Calculations on the Be2Li2Pd3(001) surface in I4/mmm (sites: 2) with RPA, on RPBE's structures yield an E_ads(H) from the RPA of -0.30 eV, a CO adsorption energy (RPA) of -0.13 eV and a RPA adsorption energy of H relative to that of CO of -0.16 eV.

With RPA, on RPBE's structures, we obtain for the (11-20) surface of Pt2BiSb in P-6m2 (sites: 1) an E_ads(H) from the RPA of -0.21 eV.

With RPA, on RPBE's structures, we obtain for the (011) surface of MnP-type PdSi in Pnma (sites: 1) an E_ads(H) from the RPA of -0.58 eV.

With RPA, on RPBE's structures, we obtain for the CuGeTi(112) surface in I4/mmm (sites: 1) an E_ads(H) from the RPA of -0.38 eV.